tetragonal SRO (space group #140), at a pressure of 5 GPa by GGA-PBE (remark: doubtful: it includes the strain energy of another functional's geometry) -> enthalpy with the Cmcm phase taken as zero -19.19 meV/atom